Simulation summary

crystal; space group; case; method; remark; result
SiCl₄ precursor or reactant on an unpassivated monoclinic ZrO₂(1̄11) surface; -; 0.75 intact molecules per nm²; rev-vdW-DF2//r2SCAN+rVV10; "not checked against measurements; at best metastable, as a reacted form is lower in r2SCAN+rVV10"; adsorption energy (negative if bound) -1.43 eV
initially clean Si(100)-p(2×2) (asymmetric dimers) with 1.7 Cl/nm² added; -; recoil ejection of SiCl from the surface, center-of-mass impulse on SiCl along the outward normal, with its Si atom 1.93 Å below the highest atom and 3 Si-Si bonds to the substrate, cell area 1.18 nm², T = 0 K; r2SCAN; this method missed its lab check on differences between elements' cohesive energies; frozen-atom removal energy (to take neutral SiCl far away with every atom frozen) 6.02 eV
Cu2O; Pn-3m; As on Cu's site, with the pure elements as reservoirs; rev-vdW-DF2 with HSE06 band edges; not checked against measurements; "formation energy with Fermi level in mid gap 1.22 eV; most stable charge with Fermi level in mid gap -1 e"
displacement of one H₂O from [Co(H₂O)₆]²⁺(aq) by CH₃O₃S⁻(aq) to form [Co(CH₃O₃S)(H₂O)₅]⁺(aq); -; ligand, in any protonation state: methanesulfonate; r2SCAN-D4/SMD//B3LYP-D4 with no outer waters; "the same calculation in ωB97M-V/SMD missed its lab check; the method's mean absolute error on like measurements is 8.8 log units"; log10 of the binding constant at 25 °C 2.9